[MS0] W [Pm-3n], Mg substituting for W (12-fold site), 1 in 32 (remark: doubtful: it includes the strain energy of another functional's geometry): substitutional energy = 1.87 eV